First-principles data

fcc Rh Σ5 (001) twist grain boundary containing Mg, substituting on the most open Rh site, one solute atom per 0.72 nm² | r2SCAN (remark: this method missed its lab check) | segregation energy ΔE_seg from a bulk Rh substitutional site (negative if bound): -0.42 eV